Simulation summary

crystal; space group; case; functional; remark; isotropic ⁶⁹Ga hyperfine coupling a [MHz]; axial ⁶⁹Ga hyperfine coupling b (A∥ = a + 2b) [MHz]
gallium(III) arsenide; -; Va(As)-Be(Ga), charge -1, spin 1/2, about Cs symmetry, nucleus: Ga with 3 As at 2.51 to 2.64 Å and 1 Ga at 2.85 Å, 3.55 Å from the atom with the most spin, mean of 2 alike; DD-PBE0 on HSE06 geometries; "this charge is never the stable one; the isotropic part lacks core polarization"; 217; 7.40
wurtzite GaN; P63mc; Al on Ga's site next to Mg on Ga's site, charge 0, spin 1/2, about C1 symmetry, nucleus: Ga with 4 N at 1.90 to 1.96 Å, 1.9 Å from the atom with the most spin; HSE06; "may not be the lowest state of this charge; not fully relaxed; the cell is far too small for this state; the isotropic part lacks core polarization"; -35.7; 1.02
β-gallia; C2/m; Va(Ga)-In(Ga), charge -2, spin 1/2, on the Ga site with 4 O at a mean 1.84 Å and the Ga site with 6 O at a mean 2.00 Å, about Cs symmetry, nucleus: Ga with 4 O at 1.83 to 1.87 Å, 3.23 Å from the atom with the most spin, mean of 2 alike; DD-PBE0 on HSE06 geometries; the isotropic part lacks core polarization; -3.11; 0.42
gallium(III) phosphide; -; Va(P)-Mg(Ga), charge -3, spin 1/2, about Cs symmetry, nucleus: Ga with 3 P at 2.42 to 2.51 Å and 1 Mg at 2.95 Å, with the most spin, mean of 2 alike; PBEsol on HSE06 geometries; the isotropic part lacks core polarization; 1614; 24.6